First-principles data

Crystal; Symmetry; System; Method; Conduction-band effective mass [mₑ]
magnesium zinc sulfide MgZn5S6; C222; uniaxially strained by -2% along [001]; DFT-PBEsol; 0.18